Relaxed structures from a DFT study of a free-standing (111) film of 6 cation layers cut from polar orthorhombic (Pca21) ZrO2; polar axis c, 1×2 cell, with 2 × (OH⁻ added on the positive face and H⁺ added on the negative face), doped with 2 Y for Zr and 1 O vacancy per 92 Å² cell

They can include metastable forms, forms that only their symmetry keeps from distorting, and reference structures, such as a clean host or a free molecule. Many lattices were held, and may come from another functional. Learned potentials proposed many of the starting structures, and made any amorphous part.

A film (4 H, 97 O, 2 Y and 46 Zr atoms), relaxed in r2SCAN+rVV10:
149
Lattice="7.1749 0 0 7.1432 12.7555 0 0 0 33.2" pbc="T T F"
H 9.291 11.492 7.024
H 8.668 3.745 7.054
O 8.13 3.276 7.7
O 9.204 10.994 7.841
O 4.708 6.327 8.182
O 8.916 5.776 8.269
O 12.325 11.969 8.271
O 0.511 0.385 8.379
O 7.247 8.812 8.417
O 3.79 2.616 8.484
Zr 3.601 4.837 9.012
O 10.61 8.828 8.969
Zr 7.169 11.234 8.979
Zr 1.795 1.761 9.117
Zr 5.469 7.946 9.132
Zr 5.324 1.218 9.235
Zr 8.862 7.667 9.157
Zr 10.824 10.962 9.294
Zr 7.406 4.544 9.379
O 6.838 2.568 9.632
O 3.38 0.264 9.762
O 7.062 6.583 9.843
O 12.741 10.027 9.979
O 9.21 3.715 10.097
O 5.244 4.578 10.147
O 8.645 10.964 10.292
O 10.084 6.353 10.402
O 13.438 12.63 10.537
O 5.199 7.731 11.15
O 8.372 8.365 11.106
O 1.588 1.347 11.17
O 4.66 1.972 11.155
O 10.864 10.936 11.493
O 7.381 4.606 11.577
Zr 3.51 0.389 11.95
Zr 5.478 3.637 12.001
Zr 7.158 6.784 11.97
Zr 12.497 9.67 12.132
Zr 8.982 10.041 12.131
Zr 8.96 3.267 12.207
Zr 7.219 0.184 12.303
O 3.472 4.435 12.339
Zr 10.822 6.566 12.253
O 6.98 10.809 12.45
O 7.044 2.271 12.844
O 10.632 8.648 12.819
O 5.539 5.746 12.887
O 9.082 12.113 12.971
O 5.185 0.062 13.138
O 8.826 6.478 13.103
O 6.499 8.302 13.201
O 2.904 1.893 13.258
O 5.285 3.487 14.17
O 8.875 9.82 14.246
O 8.52 3.933 14.267
O 12.01 10.245 14.319
O 3.72 6.624 14.48
O 7.316 0.299 14.568
Zr 7.047 2.45 14.996
Zr 5.353 5.386 14.972
Zr 10.65 8.795 14.97
Zr 9.037 5.727 15.101
Zr 12.557 12.112 15.102
O 7.059 6.38 15.197
Y 7.103 8.66 15.248
Zr 8.872 11.748 15.158
O 3.414 0.058 15.316
Y 3.529 2.352 15.277
O 6.986 10.8 15.879
O 5.535 1.417 16.037
O 9.134 7.734 16.049
O 3.637 4.634 16.084
O 1.445 2.255 16.277
O 5.02 8.031 16.257
O 6.39 4.101 16.373
O 10.072 10.359 16.39
O 8.328 12.443 17.194
O 8.716 5.439 17.283
O 12.309 11.855 17.262
O 7.235 8.773 17.621
O 3.602 2.29 17.652
Zr 7.044 10.94 17.966
Zr 5.219 1.041 18.148
Zr 1.724 1.375 18.131
Zr 3.323 4.381 18.106
Zr 8.821 7.432 18.127
Zr 7.102 4.29 18.228
Zr 5.398 7.976 18.245
Zr 10.672 10.718 18.27
O 6.884 2.195 18.402
O 10.504 8.598 18.398
O 6.847 6.409 18.762
O 10.52 12.745 18.878
O 8.95 3.471 19.025
O 5.118 4.304 19.029
O 12.593 9.902 18.983
O 8.701 10.615 19.14
O 10.221 6.161 19.225
O 13.634 12.497 19.348
O 4.637 1.755 20.18
O 8.249 8.063 20.153
O 1.586 1.176 20.273
O 5.17 7.606 20.317
O 7.18 4.388 20.545
O 10.776 10.73 20.584
Zr 6.995 6.552 20.946
Zr 3.436 0.177 20.97
Zr 5.336 3.426 21.057
Zr 8.917 9.777 21.077
Zr 8.767 3.109 21.216
O 3.323 4.225 21.198
Zr 10.723 6.389 21.221
Zr 14.305 12.745 21.235
Zr 12.356 9.533 21.272
O 6.915 10.582 21.299
O 6.913 2.014 21.813
O 10.483 8.388 21.842
O 5.372 5.55 21.907
O 8.973 11.908 21.933
O 8.73 6.161 22.005
O 12.301 12.541 22.04
O 2.885 1.768 22.372
O 6.499 8.123 22.38
O 8.16 3.778 23.146
O 5.149 3.259 23.156
O 8.731 9.622 23.197
O 11.742 10.149 23.187
O 0.05 0.055 23.526
O 3.609 6.423 23.507
Zr 6.991 2.162 24.018
Zr 5.126 5.083 24.024
Zr 8.884 5.538 23.967
Zr 10.56 8.528 24.044
Zr 8.703 11.453 24.04
Zr 12.464 11.931 23.995
Zr 3.383 2.063 24.272
O 6.858 6.112 24.31
Zr 6.968 8.433 24.28
O 10.428 12.502 24.332
O 3.25 4.205 24.745
O 5.258 1.185 24.772
O 8.831 7.54 24.786
O 6.825 10.586 24.763
O 1.524 1.839 25.015
O 5.104 8.182 25.016
O 6.224 3.71 25.387
O 9.808 10.084 25.411
H 6.725 4.007 26.149
H 10.307 10.38 26.176

A film (4 H, 97 O, 2 Y and 46 Zr atoms), relaxed in r2SCAN+rVV10:
149
Lattice="7.1749 0 0 7.1432 12.7555 0 0 0 33.2" pbc="T T F"
H 8.588 3.827 7.008
H 9.21 11.561 7.043
O 8.041 3.355 7.644
O 9.145 10.943 7.778
O 4.664 6.348 8.181
O 12.236 12.023 8.249
O 0.557 0.353 8.273
O 8.83 5.853 8.283
O 7.156 8.824 8.427
O 3.677 2.631 8.457
Zr 7.112 11.25 8.929
Zr 1.684 1.796 9.044
Zr 3.506 4.911 9.012
O 10.53 8.829 8.989
Zr 5.168 1.26 9.197
Zr 8.768 7.713 9.207
Zr 5.398 7.966 9.166
Zr 7.285 4.584 9.334
Zr 10.73 10.967 9.256
O 6.735 2.578 9.519
O 3.279 0.264 9.739
O 6.975 6.602 9.881
O 12.643 10.051 9.948
O 9.096 3.789 10.041
O 5.146 4.579 10.142
O 8.555 10.929 10.245
O 10.056 6.403 10.424
O 13.426 12.674 10.44
O 1.512 1.424 11.103
O 4.546 1.992 11.136
O 5.17 7.748 11.213
O 8.232 8.387 11.156
O 7.27 4.626 11.548
O 10.751 10.942 11.452
Zr 3.378 0.376 11.896
Zr 5.361 3.655 12.009
Zr 7.055 6.787 12.028
Zr 8.849 3.313 12.095
Zr 12.399 9.705 12.107
Zr 7.043 0.21 12.245
Zr 8.881 10.066 12.152
O 3.381 4.431 12.323
Zr 10.763 6.572 12.308
O 6.878 10.835 12.418
O 6.958 2.314 12.753
O 10.54 8.632 12.793
O 8.925 12.196 12.899
O 5.071 0.041 12.997
O 5.462 5.715 12.98
O 8.753 6.474 13.092
O 2.732 1.908 13.274
O 6.436 8.353 13.34
O 11.795 10.366 14.057
O 5.102 3.293 14.189
O 8.419 3.958 14.172
O 8.743 9.788 14.234
O 10.822 6.648 14.559
O 6.94 0.446 14.694
Zr 7.083 2.561 14.863
Zr 10.613 8.84 14.952
Zr 3.328 2.401 15.125
Zr 8.972 5.77 15.114
Zr 12.428 11.971 15.053
Zr 5.246 5.359 15.165
Y 8.809 11.896 15.2
O 3.652 0.387 15.318
O 6.964 6.462 15.256
Zr 7.14 8.66 15.257
O 3.375 4.374 15.829
O 6.894 10.684 15.842
O 9.008 7.841 15.937
O 5.153 8.48 16.035
O 1.53 2.077 16.064
O 6.397 3.927 16.188
O 10.303 10.512 16.279
O 8.809 5.552 17.2
O 4.78 6.02 17.166
O 12.448 12.112 17.193
O 8.325 12.405 17.307
O 3.799 2.241 17.368
O 7.21 8.698 17.539
Zr 3.467 4.497 17.985
Zr 6.998 10.912 17.979
Zr 1.851 1.375 18.1
O 6.981 2.02 18.134
Zr 5.355 7.782 18.07
Y 7.131 4.304 18.232
Zr 8.804 7.436 18.164
O 10.518 8.53 18.218
Zr 10.67 10.685 18.254
Zr 5.257 1.074 18.373
O 6.943 6.441 18.849
O 12.539 9.903 18.878
O 10.539 12.713 18.89
O 1.967 3.384 18.952
O 5.054 4.088 19.141
O 8.722 10.485 19.06
O 10.066 6.07 19.327
O 13.588 12.414 19.436
O 1.577 1.122 20.234
O 5.149 7.577 20.22
O 8.298 8.061 20.171
O 4.645 1.685 20.255
O 7.224 4.321 20.575
O 10.763 10.685 20.569
Zr 7.009 6.533 20.939
Zr 3.419 0.107 21.012
Zr 5.362 3.419 21.12
Zr 8.92 9.741 21.095
Zr 8.806 3.072 21.191
Zr 10.715 6.345 21.225
Zr 12.359 9.473 21.213
O 3.325 4.186 21.344
O 6.924 10.523 21.268
Zr 7.133 12.707 21.283
O 6.923 1.971 21.826
O 10.503 8.349 21.84
O 5.396 5.514 21.904
O 8.722 6.154 22.028
O 8.966 11.858 21.951
O 12.296 12.49 22.063
O 2.869 1.692 22.383
O 6.474 8.088 22.351
O 5.162 3.216 23.204
O 8.173 3.726 23.158
O 8.731 9.575 23.202
O 11.758 10.1 23.165
O 0.049 0.002 23.548
O 3.619 6.381 23.516
Zr 7.004 2.123 24.039
Zr 5.129 5.048 24.045
Zr 8.889 5.489 23.965
Zr 10.576 8.482 24.036
Zr 12.455 11.87 24.012
Zr 8.7 11.397 24.07
Zr 3.387 2.026 24.282
O 6.86 6.08 24.307
Zr 6.972 8.377 24.262
O 10.426 12.445 24.345
O 5.255 1.139 24.78
O 3.259 4.163 24.767
O 8.836 7.5 24.78
O 6.829 10.53 24.779
O 1.535 1.787 25.036
O 5.114 8.135 25.015
O 6.251 3.678 25.407
O 9.827 10.03 25.416
H 6.75 3.967 26.174
H 10.317 10.311 26.192

A film (4 H, 97 O, 2 Y and 46 Zr atoms), relaxed in r2SCAN+rVV10:
149
Lattice="7.1749 0 0 7.1432 12.7555 0 0 0 33.4" pbc="T T F"
H 10.046 10.974 6.983
O 9.63 11.117 7.836
H 8.713 12.373 7.993
O 0.878 0.179 8.463
O 4.59 6.362 8.534
O 8.739 5.569 8.598
O 12.362 11.959 8.551
O 3.425 2.725 8.687
O 6.947 9.029 8.684
O 7.116 2.687 9.111
O 10.677 8.93 9.239
Zr 3.458 4.904 9.334
Zr 6.939 11.143 9.348
Y 5.238 1.403 9.421
Y 8.758 7.803 9.444
Zr 1.826 1.78 9.52
Zr 5.331 8.002 9.49
Zr 10.795 11.003 9.589
Zr 7.315 4.634 9.784
O 3.317 0.302 10.115
O 6.911 6.654 10.214
O 5.201 4.36 10.367
O 12.646 10.141 10.428
O 8.692 10.797 10.377
O 9.092 3.751 10.482
O 6.516 0.023 10.71
O 10.082 6.388 10.739
O 4.612 2.046 11.537
O 1.565 1.465 11.561
O 5.125 7.838 11.569
O 8.179 8.445 11.554
O 10.775 11.035 11.84
O 7.235 4.651 11.908
Zr 3.45 0.453 12.282
Zr 7.02 6.872 12.342
Zr 5.331 3.718 12.42
Zr 8.906 10.122 12.409
Zr 12.385 9.773 12.526
Zr 7.135 0.26 12.602
Zr 8.85 3.371 12.586
Zr 10.722 6.65 12.625
O 3.361 4.509 12.698
O 6.911 10.892 12.687
O 6.94 2.316 13.157
O 10.508 8.706 13.15
O 5.423 5.812 13.279
O 8.992 12.199 13.27
O 5.127 0.145 13.407
O 8.712 6.536 13.43
O 2.829 2.011 13.71
O 6.37 8.413 13.713
O 5.141 3.463 14.547
O 8.196 4.076 14.506
O 8.705 9.85 14.539
O 11.747 10.467 14.484
O 7.21 0.295 14.882
O 10.793 6.679 14.887
Zr 7.002 2.479 15.299
Zr 10.575 8.87 15.292
Zr 8.924 5.753 15.408
Zr 12.485 12.124 15.397
Zr 5.211 5.4 15.477
Zr 8.776 11.782 15.471
O 3.332 0.143 15.62
Zr 3.543 2.28 15.593
O 6.906 6.523 15.609
Zr 7.113 8.666 15.587
O 3.336 4.333 16.13
O 6.902 10.712 16.126
O 5.407 1.45 16.26
O 8.981 7.832 16.258
O 1.531 2.188 16.396
O 5.099 8.578 16.397
O 6.393 4.051 16.67
O 9.96 10.43 16.667
O 8.173 12.47 17.449
O 8.706 5.497 17.512
O 4.605 6.093 17.45
O 12.276 11.872 17.509
O 7.178 8.685 17.846
O 3.607 2.306 17.85
Zr 3.407 4.5 18.266
Zr 6.976 10.878 18.263
Zr 5.206 1.039 18.441
Zr 1.733 1.39 18.367
Zr 8.778 7.421 18.441
Zr 5.305 7.771 18.366
Zr 10.681 10.676 18.547
O 6.904 2.159 18.574
Zr 7.111 4.299 18.551
O 10.476 8.539 18.576
O 6.9 6.35 19.096
O 10.471 12.727 19.096
O 8.975 3.482 19.224
O 12.546 9.86 19.225
O 5.102 4.191 19.357
O 8.672 10.569 19.355
O 9.993 6.081 19.62
O 13.564 12.457 19.62
O 4.619 1.707 20.419
O 8.19 8.086 20.418
O 1.553 1.16 20.497
O 5.125 7.539 20.496
O 7.168 4.329 20.812
O 10.739 10.707 20.811
Zr 3.4 0.147 21.214
Zr 6.971 6.525 21.214
Zr 5.311 3.385 21.338
Zr 8.882 9.764 21.337
Zr 8.761 3.091 21.458
O 3.306 4.179 21.537
Zr 10.696 6.345 21.495
Zr 12.332 9.469 21.456
O 6.877 10.557 21.538
Zr 14.267 12.722 21.496
O 6.888 1.981 22.071
O 10.46 8.359 22.071
O 5.367 5.505 22.174
O 8.938 11.883 22.174
O 8.691 6.149 22.287
O 12.262 12.526 22.287
O 2.862 1.718 22.614
O 6.433 8.096 22.613
O 5.125 3.215 23.44
O 8.139 3.743 23.402
O 8.697 9.592 23.439
O 11.71 10.121 23.401
O 0.015 0.015 23.77
O 3.587 6.393 23.77
Zr 8.854 5.507 24.232
Zr 12.425 11.884 24.232
Zr 6.967 2.126 24.278
Zr 5.099 5.046 24.291
Zr 10.539 8.504 24.278
Zr 8.671 11.423 24.291
Zr 3.363 2.026 24.519
Zr 6.935 8.404 24.518
O 6.825 6.089 24.572
O 10.397 12.467 24.572
O 5.23 1.142 25.028
O 3.225 4.171 25.011
O 8.802 7.52 25.027
O 6.797 10.548 25.011
O 1.504 1.79 25.263
O 5.075 8.168 25.262
O 6.216 3.678 25.65
O 9.787 10.055 25.65
H 6.714 3.968 26.417
H 10.285 10.345 26.417

A film (4 H, 97 O, 2 Y and 46 Zr atoms), relaxed in r2SCAN+rVV10:
149
Lattice="7.1749 0 0 7.1432 12.7555 0 0 0 33.4" pbc="T T F"
H 10.588 11.388 6.982
O 9.968 11.177 7.685
H 8.727 12.148 7.784
O 7.956 12.634 8.205
O 4.54 6.321 8.545
O 8.694 5.498 8.587
O 12.354 12.174 8.638
O 6.907 9.026 8.678
O 3.672 2.649 8.784
O 6.793 2.64 9.162
O 10.632 8.899 9.248
Zr 6.925 11.152 9.333
Zr 3.432 4.826 9.36
Y 8.732 7.739 9.407
Zr 5.137 1.373 9.529
Y 1.676 1.594 9.456
Zr 5.285 7.97 9.465
Zr 10.768 10.987 9.581
Zr 7.254 4.593 9.776
O 3.376 0.252 10.213
O 6.888 6.622 10.192
O 8.703 10.803 10.301
O 9.017 3.693 10.429
O 12.575 10.174 10.393
O 5.127 4.476 10.495
O 6.646 0.13 10.631
O 10.015 6.357 10.739
O 4.698 1.992 11.489
O 5.107 7.83 11.544
O 8.159 8.435 11.514
O 1.579 1.423 11.656
O 7.226 4.631 11.911
O 10.728 10.991 11.879
Zr 3.424 0.423 12.329
Zr 7.005 6.854 12.32
Zr 5.324 3.717 12.441
Zr 8.88 10.086 12.401
Zr 12.36 9.761 12.506
Zr 7.152 0.264 12.607
Zr 8.833 3.339 12.556
Zr 10.699 6.621 12.601
O 6.9 10.892 12.594
O 3.338 4.483 12.692
O 10.496 8.673 13.147
O 6.926 2.311 13.176
O 5.412 5.806 13.281
O 8.974 12.166 13.296
O 5.141 0.115 13.39
O 8.691 6.531 13.422
O 2.893 2.02 13.704
O 6.372 8.412 13.688
O 8.205 4.055 14.504
O 8.692 9.834 14.523
O 11.759 10.444 14.477
O 5.14 3.473 14.564
O 7.206 0.285 14.883
O 10.774 6.658 14.881
Zr 7 2.478 15.309
Zr 10.568 8.848 15.28
Zr 8.911 5.736 15.4
Zr 12.481 12.111 15.392
Zr 5.199 5.401 15.482
Zr 8.773 11.766 15.475
O 3.332 0.13 15.601
Zr 3.545 2.279 15.6
O 6.899 6.515 15.604
Zr 7.101 8.651 15.574
O 3.329 4.324 16.14
O 6.898 10.699 16.123
O 5.401 1.441 16.26
O 8.971 7.826 16.252
O 1.533 2.17 16.394
O 5.093 8.553 16.384
O 6.396 4.049 16.674
O 9.961 10.416 16.657
O 8.7 5.492 17.511
O 4.598 6.086 17.455
O 12.272 11.862 17.506
O 8.173 12.457 17.45
O 7.168 8.675 17.841
O 3.603 2.296 17.859
Zr 3.399 4.493 18.271
Zr 6.97 10.866 18.26
Zr 5.203 1.03 18.441
Zr 1.729 1.38 18.369
Zr 8.77 7.415 18.435
Zr 5.3 7.763 18.365
Zr 10.674 10.666 18.543
O 6.901 2.15 18.57
Zr 7.107 4.293 18.554
O 10.471 8.53 18.571
O 6.894 6.343 19.096
O 10.467 12.716 19.097
O 8.968 3.473 19.225
O 12.539 9.852 19.221
O 5.097 4.183 19.359
O 8.667 10.556 19.351
O 9.984 6.074 19.621
O 13.562 12.447 19.618
O 4.617 1.696 20.421
O 8.183 8.078 20.417
O 1.549 1.151 20.497
O 5.119 7.531 20.495
O 7.163 4.321 20.815
O 10.733 10.698 20.809
Zr 3.395 0.137 21.214
Zr 6.966 6.518 21.214
Zr 5.306 3.376 21.339
Zr 8.877 9.754 21.336
Zr 8.756 3.082 21.459
O 3.3 4.17 21.536
Zr 10.689 6.336 21.495
Zr 12.326 9.461 21.457
O 6.872 10.547 21.535
Zr 14.261 12.713 21.495
O 6.883 1.972 22.072
O 10.454 8.35 22.07
O 5.361 5.497 22.174
O 8.932 11.874 22.173
O 8.685 6.141 22.288
O 12.257 12.516 22.287
O 2.858 1.709 22.614
O 6.428 8.087 22.614
O 5.12 3.206 23.44
O 8.134 3.733 23.403
O 8.691 9.584 23.439
O 11.705 10.111 23.401
O 0.009 0.006 23.771
O 3.581 6.385 23.771
Zr 8.848 5.498 24.233
Zr 12.42 11.874 24.233
Zr 6.961 2.116 24.278
Zr 5.094 5.037 24.291
Zr 10.533 8.495 24.277
Zr 8.665 11.414 24.29
Zr 3.357 2.017 24.52
Zr 6.928 8.394 24.519
O 6.82 6.08 24.574
O 10.391 12.457 24.574
O 5.224 1.133 25.028
O 3.22 4.162 25.01
O 8.796 7.511 25.028
O 6.791 10.539 25.01
O 1.498 1.781 25.264
O 5.069 8.159 25.263
O 6.211 3.669 25.65
O 9.782 10.046 25.649
H 6.707 3.958 26.418
H 10.279 10.335 26.418

A film (4 H, 97 O, 2 Y and 46 Zr atoms), relaxed in r2SCAN+rVV10:
149
Lattice="7.1749 0 0 7.1432 12.7555 0 0 0 33.1" pbc="T T F"
H 8.771 10.061 7.008
H 8.474 12.6 7.413
O 8.826 10.823 7.591
O 0.891 0.357 8.113
O 12.523 11.949 8.114
O 4.745 6.269 8.208
O 3.527 2.804 8.339
O 8.788 5.726 8.358
O 7.172 8.743 8.426
O 7.157 2.739 8.814
O 10.549 8.68 8.879
Zr 7.04 11.106 8.943
Y 5.368 1.298 9.017
Zr 3.572 4.871 9.028
Y 10.699 10.952 9.117
Zr 1.945 1.825 9.196
Zr 5.4 7.927 9.197
Zr 8.8 7.665 9.257
Zr 7.354 4.625 9.505
O 3.385 0.357 9.709
O 6.976 6.626 9.981
O 12.719 9.993 9.984
O 5.245 4.42 10.124
O 9.163 3.767 10.152
O 8.616 10.929 10.242
O 10.12 6.375 10.436
O 13.689 12.737 10.36
O 1.634 1.449 11.219
O 4.696 2.023 11.178
O 8.322 8.379 11.171
O 5.172 7.779 11.254
O 10.853 11.008 11.503
O 7.296 4.595 11.611
Zr 3.526 0.417 11.9
Zr 5.39 3.652 12.119
Zr 7.075 6.833 12.092
Zr 12.43 9.757 12.138
Zr 8.975 10.119 12.092
Zr 7.195 0.207 12.239
Zr 8.92 3.332 12.273
Zr 10.798 6.614 12.331
O 3.421 4.482 12.393
O 6.94 10.856 12.399
O 7.015 2.264 12.839
O 10.582 8.674 12.828
O 9.066 12.177 12.944
O 5.492 5.773 12.983
O 5.185 0.126 13.065
O 8.785 6.511 13.117
O 2.922 1.975 13.367
O 6.459 8.393 13.365
O 11.812 10.433 14.146
O 5.213 3.427 14.234
O 8.272 4.037 14.186
O 8.772 9.824 14.217
O 7.272 0.255 14.55
O 10.862 6.645 14.57
Zr 7.071 2.43 14.974
Zr 10.649 8.848 14.964
Zr 8.998 5.714 15.097
Zr 8.841 11.759 15.14
Zr 12.549 12.084 15.05
Zr 5.284 5.361 15.169
O 3.401 0.111 15.298
Zr 3.611 2.238 15.262
O 6.978 6.493 15.27
Zr 7.186 8.641 15.26
O 3.406 4.296 15.811
O 6.97 10.679 15.8
O 5.476 1.416 15.934
O 9.049 7.8 15.931
O 1.603 2.145 16.064
O 5.174 8.54 16.064
O 6.472 4.019 16.348
O 10.031 10.4 16.34
O 4.676 6.059 17.13
O 8.24 12.439 17.124
O 8.777 5.466 17.19
O 12.346 11.838 17.177
O 3.675 2.271 17.526
O 7.248 8.652 17.517
Zr 3.476 4.463 17.946
Zr 7.045 10.847 17.934
Zr 1.803 1.355 18.042
Zr 5.377 7.741 18.04
Zr 5.275 1.003 18.11
Zr 8.849 7.393 18.116
O 6.974 2.125 18.247
Zr 7.181 4.264 18.23
O 10.548 8.505 18.247
Zr 10.753 10.646 18.217
O 6.97 6.318 18.77
O 10.541 12.693 18.769
O 9.044 3.447 18.9
O 12.617 9.826 18.897
O 5.172 4.157 19.033
O 8.742 10.535 19.028
O 10.061 6.047 19.296
O 13.632 12.423 19.293
O 4.688 1.672 20.093
O 8.257 8.053 20.092
O 1.622 1.125 20.171
O 5.194 7.504 20.169
O 7.238 4.294 20.488
O 10.81 10.674 20.484
Zr 3.47 0.111 20.887
Zr 7.041 6.49 20.888
Zr 5.38 3.348 21.014
Zr 8.953 9.731 21.01
Zr 8.83 3.054 21.134
Zr 12.401 9.434 21.13
O 3.375 4.143 21.212
Zr 3.59 6.309 21.17
O 6.946 10.522 21.213
Zr 7.161 12.686 21.169
O 6.958 1.945 21.746
O 10.529 8.324 21.743
O 5.436 5.47 21.849
O 9.008 11.848 21.848
O 8.759 6.115 21.962
O 12.331 12.492 21.963
O 2.931 1.682 22.29
O 6.501 8.06 22.288
O 5.194 3.179 23.115
O 8.207 3.707 23.076
O 8.766 9.557 23.112
O 11.778 10.086 23.074
O 3.656 6.358 23.445
O 7.228 12.735 23.446
Zr 8.923 5.471 23.907
Zr 12.494 11.848 23.907
Zr 7.036 2.09 23.953
Zr 5.168 5.01 23.965
Zr 10.608 8.469 23.95
Zr 8.74 11.387 23.964
Zr 3.432 1.989 24.195
Zr 7.003 8.367 24.193
O 6.894 6.053 24.253
O 10.465 12.431 24.252
O 5.299 1.106 24.702
O 3.294 4.136 24.683
O 8.871 7.484 24.7
O 6.865 10.512 24.683
O 1.572 1.756 24.94
O 5.143 8.135 24.938
O 6.283 3.641 25.325
O 9.855 10.018 25.323
H 6.781 3.932 26.092
H 10.353 10.308 26.091

A film (4 H, 97 O, 2 Y and 46 Zr atoms), relaxed in r2SCAN+rVV10:
149
Lattice="7.1749 0 0 7.1432 12.7555 0 0 0 33.3" pbc="T T F"
H 9.616 10.508 7.016
O 9.41 11.001 7.814
H 8.592 12.397 7.785
O 0.787 0.187 8.29
O 4.791 6.463 8.343
O 12.328 11.874 8.408
O 3.391 2.554 8.478
O 8.615 5.856 8.501
O 7.135 8.936 8.678
O 7.081 2.702 8.919
Y 3.475 4.866 9.078
Y 5.217 1.343 9.232
O 10.515 8.849 9.204
Zr 6.979 11.116 9.216
Zr 1.782 1.761 9.355
Zr 5.36 7.973 9.388
Zr 8.742 7.717 9.47
Zr 10.76 10.975 9.467
Zr 7.269 4.649 9.648
O 3.299 0.247 9.969
O 5.273 4.36 10.25
O 6.928 6.681 10.187
O 12.624 10.096 10.25
O 9.032 3.729 10.275
O 8.637 10.904 10.368
O 10.006 6.491 10.625
O 13.635 12.752 10.556
O 1.562 1.443 11.41
O 4.592 2.032 11.361
O 8.199 8.442 11.396
O 5.107 7.816 11.467
O 10.783 11.012 11.703
O 7.252 4.651 11.791
Zr 3.448 0.444 12.127
Zr 5.33 3.698 12.255
Zr 7.005 6.85 12.278
Zr 8.909 10.124 12.305
Zr 7.133 0.239 12.445
Zr 8.847 3.355 12.408
Zr 12.375 9.76 12.389
O 3.353 4.504 12.497
Zr 10.715 6.642 12.498
O 6.891 10.878 12.569
O 6.935 2.301 12.998
O 10.501 8.701 13.034
O 8.995 12.188 13.142
O 5.413 5.786 13.155
O 5.123 0.141 13.26
O 8.717 6.551 13.317
O 2.833 2.007 13.555
O 6.376 8.415 13.588
O 5.136 3.453 14.402
O 8.213 4.062 14.351
O 8.698 9.846 14.42
O 11.739 10.46 14.351
O 7.207 0.289 14.734
O 10.791 6.665 14.759
Zr 7.002 2.471 15.142
Zr 10.574 8.862 15.168
Zr 5.208 5.382 15.343
Zr 8.921 5.735 15.279
Zr 8.773 11.784 15.341
Zr 12.484 12.12 15.253
Zr 3.54 2.271 15.442
O 3.332 0.139 15.482
O 6.905 6.514 15.46
Zr 7.116 8.662 15.468
O 3.335 4.322 15.997
O 6.896 10.708 15.995
O 5.408 1.446 16.117
O 8.978 7.822 16.131
O 1.527 2.175 16.25
O 5.1 8.568 16.265
O 6.406 4.043 16.524
O 9.956 10.426 16.537
O 4.609 6.082 17.318
O 8.167 12.468 17.315
O 8.705 5.491 17.38
O 12.273 11.869 17.371
O 3.603 2.3 17.71
O 7.174 8.678 17.716
Zr 3.405 4.492 18.132
Zr 6.971 10.876 18.13
Zr 1.731 1.388 18.228
Zr 5.301 7.762 18.235
Zr 5.203 1.036 18.299
Zr 8.777 7.415 18.311
O 6.902 2.155 18.438
Zr 7.107 4.292 18.413
O 10.475 8.533 18.442
Zr 10.68 10.674 18.414
O 6.898 6.344 18.964
O 10.467 12.724 18.96
O 8.971 3.477 19.087
O 12.543 9.856 19.091
O 5.101 4.182 19.219
O 8.669 10.565 19.221
O 9.995 6.076 19.485
O 13.559 12.454 19.484
O 4.616 1.703 20.282
O 8.188 8.08 20.286
O 1.549 1.157 20.36
O 5.122 7.534 20.363
O 7.165 4.324 20.677
O 10.736 10.704 20.677
Zr 3.396 0.144 21.078
Zr 6.968 6.52 21.081
Zr 5.307 3.379 21.203
Zr 8.879 9.761 21.203
Zr 8.757 3.086 21.323
Zr 12.329 9.466 21.323
O 3.303 4.173 21.398
Zr 10.693 6.34 21.363
O 6.874 10.553 21.402
Zr 14.263 12.718 21.36
O 6.885 1.977 21.937
O 10.457 8.355 21.937
O 5.363 5.5 22.04
O 8.934 11.88 22.039
O 8.688 6.144 22.154
O 12.258 12.523 22.153
O 2.859 1.714 22.479
O 6.43 8.092 22.48
O 5.121 3.21 23.305
O 8.137 3.738 23.268
O 8.693 9.589 23.305
O 11.707 10.117 23.267
O 0.011 0.012 23.636
O 3.583 6.389 23.637
Zr 6.963 2.122 24.144
Zr 8.85 5.502 24.1
Zr 10.535 8.5 24.144
Zr 12.421 11.881 24.098
Zr 5.096 5.041 24.157
Zr 8.667 11.42 24.156
Zr 3.359 2.021 24.385
O 6.821 6.084 24.44
Zr 6.931 8.4 24.385
O 10.393 12.463 24.44
O 5.226 1.138 24.895
O 3.222 4.167 24.879
O 8.798 7.516 24.895
O 6.793 10.545 24.877
O 1.5 1.786 25.129
O 5.071 8.165 25.129
O 6.213 3.673 25.516
O 9.783 10.052 25.516
H 6.709 3.962 26.284
H 10.281 10.341 26.284
